First-principles data

At the DFT-HSE06 level, a substitutional Mg dopant (MgSi) in Si (silicon) (lowest-energy structure taken separately for each charge) shows a transition level above the valence band top at a hydrostatic volume change of -1.5% (0/-1) of 0.464 eV, a transition level above the valence band top at a hydrostatic volume change of +1.5% (0/-1) of 0.474 eV, a transition level above the valence band top at -2% biaxial strain in the (001) plane in the most favourable orientation (0/-1) of 0.422 eV, a transition level above the valence band top at +2% biaxial strain in the (001) plane in the most favourable orientation (0/-1) of 0.345 eV, a transition level above the valence band top at -1% strain under uniaxial stress along [110] in the most favourable orientation (0/-1) of 0.389 eV and a transition level above the valence band top at +1% strain under uniaxial stress along [110] in the most favourable orientation (0/-1) of 0.458 eV.
According to DFT-HSE06, a Ti substitutional on Si (TiSi) in beta-silicon nitride (lowest-energy structure taken separately for each charge) (remark: the supercell may bias an open shell's anisotropy; not checked against measurements) has a transition level above the valence band top at a hydrostatic volume change of -1.5% (0/-1) of 3.664 eV, a transition level above the valence band top at a hydrostatic volume change of +1.5% (0/-1) of 3.529 eV, a transition level above the valence band top at -2% biaxial strain in the (001) plane (0/-1) of 3.656 eV, a transition level above the valence band top at +2% biaxial strain in the (001) plane (0/-1) of 3.508 eV, a transition level above the valence band top at -1% strain under uniaxial stress along [100] in the most favourable orientation (0/-1) of 3.598 eV and a transition level above the valence band top at +1% strain under uniaxial stress along [100] in the most favourable orientation (0/-1) of 3.571 eV.
According to DFT-HSE06, a C substitutional on O next to an O vacancy (CO–VO) in α-alumina (lowest-energy structure taken separately for each charge) (remark: the supercell may bias an open shell's anisotropy; its two charges lie on unlike sites or axes; not checked against measurements) has a transition level above the valence band top at a hydrostatic volume change of -1.5% (+1/0) of 4.009 eV, a transition level above the valence band top at a hydrostatic volume change of +1.5% (+1/0) of 3.990 eV, a transition level above the valence band top at -2% biaxial strain in the (001) plane (+1/0) of 3.659 eV, a transition level above the valence band top at +2% biaxial strain in the (001) plane (+1/0) of 4.059 eV, a transition level above the valence band top at -1% strain under uniaxial stress along [100] in the most favourable orientation (+1/0) of 3.897 eV and a transition level above the valence band top at +1% strain under uniaxial stress along [100] in the most favourable orientation (+1/0) of 3.961 eV.
At the DFT-HSE06 level, an Ag substitutional on Hf (AgHf) in baddeleyite-type hafnium oxide (lowest-energy structure taken separately for each charge) (remark: the supercell may bias an open shell's anisotropy; not checked against measurements) shows a transition level above the valence band top at a hydrostatic volume change of -1.5% (-2/-3) of 3.062 eV, a transition level above the valence band top at a hydrostatic volume change of +1.5% (-2/-3) of 2.850 eV, a transition level above the valence band top at -2% biaxial strain in the (001) plane (-2/-3) of 3.110 eV, a transition level above the valence band top at +2% biaxial strain in the (001) plane (-2/-3) of 2.763 eV, a transition level above the valence band top at -1% strain under uniaxial stress along [100] (-2/-3) of 3.033 eV and a transition level above the valence band top at +1% strain under uniaxial stress along [100] (-2/-3) of 2.870 eV.
According to DFT-HSE06, an O vacancy next to an O vacancy (VO–VO) in ordered Hf₀.₅Zr₀.₅O₂ [Pc] (ordered alloy, ground-state structure in each charge state) (remark: the pair may not be bound; its two charges lie on unlike sites or axes; not checked against measurements) has a transition level above the valence band top at a hydrostatic volume change of -1.5% (+4/+2) of 3.686 eV, a transition level above the valence band top at a hydrostatic volume change of +1.5% (+4/+2) of 3.722 eV, a transition level above the valence band top at -2% biaxial strain in the (001) plane (+4/+2) of 3.676 eV, a transition level above the valence band top at +2% biaxial strain in the (001) plane (+4/+2) of 3.701 eV, a transition level above the valence band top at -1% strain under uniaxial stress along [100] (+4/+2) of 3.714 eV and a transition level above the valence band top at +1% strain under uniaxial stress along [100] (+4/+2) of 3.694 eV.
According to DFT-HSE06, a Ga-on-Zn antisite next to a Li substitutional on Zn (GaZn–LiZn) in InGaZnO₄ (IGZO) [P2/m] (ordered-cation model, ground-state structure for each q) (remark: the supercell may bias an open shell's anisotropy; not checked against measurements) has a transition level above the valence band top at a hydrostatic volume change of -1.5% (+1/0) of 0.228 eV, a transition level above the valence band top at a hydrostatic volume change of +1.5% (+1/0) of 0.362 eV, a transition level above the valence band top at -2% biaxial strain in the (001) plane (+1/0) of 0.452 eV, a transition level above the valence band top at +2% biaxial strain in the (001) plane (+1/0) of 0.139 eV, a transition level above the valence band top at -1% strain under uniaxial stress along [100] (+1/0) of 0.306 eV and a transition level above the valence band top at +1% strain under uniaxial stress along [100] (+1/0) of 0.288 eV.
According to DFT-HSE06, an O substitutional on C next to a P substitutional on Si (OC–PSi) in 3C-silicon carbide (lowest-energy structure taken separately for each charge) (remark: the pair may not be bound; not checked against measurements) has a transition level above the valence band top at a hydrostatic volume change of -1.5% (+2/+1) of 1.037 eV, a transition level above the valence band top at a hydrostatic volume change of +1.5% (+2/+1) of 0.998 eV, a transition level above the valence band top at -2% biaxial strain in the (001) plane in the most favourable orientation (+2/+1) of 0.944 eV, a transition level above the valence band top at +2% biaxial strain in the (001) plane in the most favourable orientation (+2/+1) of 0.826 eV, a transition level above the valence band top at -1% strain under uniaxial stress along [110] in the most favourable orientation (+2/+1) of 0.935 eV and a transition level above the valence band top at +1% strain under uniaxial stress along [110] in the most favourable orientation (+2/+1) of 0.944 eV.
At the DFT-HSE06 level, a Re substitutional on Al (ReAl) in AlN (aluminum nitride) (lowest-energy structure taken separately for each charge) (remark: not checked against measurements) shows a transition level above the valence band top at a hydrostatic volume change of -1.5% (+2/+1) of 2.296 eV, a transition level above the valence band top at a hydrostatic volume change of +1.5% (+2/+1) of 2.332 eV, a transition level above the valence band top at -2% biaxial strain in the (001) plane (+2/+1) of 2.516 eV, a transition level above the valence band top at +2% biaxial strain in the (001) plane (+2/+1) of 2.145 eV, a transition level above the valence band top at -1% strain under uniaxial stress along [100] in the most favourable orientation (+2/+1) of 2.339 eV and a transition level above the valence band top at +1% strain under uniaxial stress along [100] in the most favourable orientation (+2/+1) of 2.268 eV.
At the DFT-HSE06 level, a substitutional N dopant next to a substitutional O dopant (NC–OC) in C (carbon) [Fd-3m] (lowest-energy structure taken separately for each charge) shows a transition level above the valence band top at a hydrostatic volume change of -1.5% (0/-1) of 4.364 eV, a transition level above the valence band top at a hydrostatic volume change of +1.5% (0/-1) of 4.304 eV, a transition level above the valence band top at -2% biaxial strain in the (001) plane in the most favourable orientation (0/-1) of 4.170 eV, a transition level above the valence band top at +2% biaxial strain in the (001) plane in the most favourable orientation (0/-1) of 3.964 eV, a transition level above the valence band top at -1% strain under uniaxial stress along [110] in the most favourable orientation (0/-1) of 4.270 eV and a transition level above the valence band top at +1% strain under uniaxial stress along [110] in the most favourable orientation (0/-1) of 4.273 eV.
At the DFT-HSE06 level, an As substitutional on O (AsO) in β-gallium oxide (lowest-energy structure taken separately for each charge) (remark: its two charges lie on unlike sites or axes; not checked against measurements) shows a transition level above the valence band top at a hydrostatic volume change of -1.5% (+1/-1) of 3.069 eV, a transition level above the valence band top at a hydrostatic volume change of +1.5% (+1/-1) of 3.055 eV, a transition level above the valence band top at -2% biaxial strain in the (001) plane (+1/-1) of 2.823 eV, a transition level above the valence band top at +2% biaxial strain in the (001) plane (+1/-1) of 3.220 eV, a transition level above the valence band top at -1% strain under uniaxial stress along [100] (+1/-1) of 3.005 eV and a transition level above the valence band top at +1% strain under uniaxial stress along [100] (+1/-1) of 3.114 eV.
According to DFT-HSE06, interstitial Pt in α-quartz SiO2 [P3221] (in its lowest form at each charge) (remark: the supercell may bias an open shell's anisotropy; not checked against measurements) has a transition level above the valence band top at a hydrostatic volume change of -1.5% (+1/0) of 3.584 eV, a transition level above the valence band top at a hydrostatic volume change of +1.5% (+1/0) of 3.539 eV, a transition level above the valence band top at -2% biaxial strain in the (001) plane (+1/0) of 3.594 eV, a transition level above the valence band top at -1% strain under uniaxial stress along [100] in the most favourable orientation (+1/0) of 3.572 eV and a transition level above the valence band top at +1% strain under uniaxial stress along [100] in the most favourable orientation (+1/0) of 3.529 eV.
According to DFT-HSE06, B on Ge's site next to a vacancy of Si in zinc-blende SiGe [F-43m] (an ordered alloy, in its lowest form at each charge) (remark: the spin is unsure; not checked against measurements) has a transition level above the valence band top at a hydrostatic volume change of -1.5% (0/-1) of 0.435 eV, a transition level above the valence band top at a hydrostatic volume change of +1.5% (0/-1) of 0.439 eV, a transition level above the valence band top at -2% biaxial strain in the (001) plane in the most favourable orientation (0/-1) of 0.492 eV, a transition level above the valence band top at +2% biaxial strain in the (001) plane in the most favourable orientation (0/-1) of 0.330 eV, a transition level above the valence band top at -1% strain under uniaxial stress along [110] in the most favourable orientation (0/-1) of 0.462 eV and a transition level above the valence band top at +1% strain under uniaxial stress along [110] in the most favourable orientation (0/-1) of 0.423 eV.
At the DFT-HSE06 level, an O vacancy next to an O vacancy (VO–VO) in bixbyite indium oxide [Ia-3] (lowest-energy structure taken separately for each charge) (remark: the pair may not be bound; its two charges lie on unlike sites or axes; not checked against measurements) shows a transition level above the valence band top at a hydrostatic volume change of -1.5% (+4/+2) of 1.448 eV, a transition level above the valence band top at a hydrostatic volume change of +1.5% (+4/+2) of 1.575 eV, a transition level above the valence band top at -2% biaxial strain in the (001) plane in the most favourable orientation (+4/+2) of 1.398 eV, a transition level above the valence band top at +2% biaxial strain in the (001) plane in the most favourable orientation (+4/+2) of 1.574 eV, a transition level above the valence band top at -1% strain under uniaxial stress along [110] in the most favourable orientation (+4/+2) of 1.501 eV and a transition level above the valence band top at +1% strain under uniaxial stress along [110] in the most favourable orientation (+4/+2) of 1.529 eV.
According to DFT-HSE06, an O vacancy next to a Si vacancy (VO–VSi) in zircon-type hafnium silicate (lowest-energy structure taken separately for each charge) (remark: the supercell may bias an open shell's anisotropy; not checked against measurements) has a transition level above the valence band top at a hydrostatic volume change of -1.5% (-2/-3) of 6.195 eV, a transition level above the valence band top at a hydrostatic volume change of +1.5% (-2/-3) of 6.098 eV, a transition level above the valence band top at -2% biaxial strain in the (001) plane (-2/-3) of 6.140 eV, a transition level above the valence band top at +2% biaxial strain in the (001) plane (-2/-3) of 6.156 eV, a transition level above the valence band top at -1% strain under uniaxial stress along [100] in the most favourable orientation (-2/-3) of 6.180 eV and a transition level above the valence band top at +1% strain under uniaxial stress along [100] in the most favourable orientation (-2/-3) of 6.185 eV.
According to DFT-HSE06, interstitial F in CaF2 [Fm-3m] (in its lowest form at each charge) (remark: the supercell may bias an open shell's anisotropy; not checked against measurements) has a transition level above the valence band top at a hydrostatic volume change of -1.5% (0/-1) of 1.990 eV, a transition level above the valence band top at a hydrostatic volume change of +1.5% (0/-1) of 1.958 eV, a transition level above the valence band top at -2% biaxial strain in the (001) plane in the most favourable orientation (0/-1) of 1.932 eV, a transition level above the valence band top at +2% biaxial strain in the (001) plane in the most favourable orientation (0/-1) of 1.826 eV, a transition level above the valence band top at -1% strain under uniaxial stress along [110] in the most favourable orientation (0/-1) of 1.986 eV and a transition level above the valence band top at +1% strain under uniaxial stress along [110] in the most favourable orientation (0/-1) of 1.969 eV.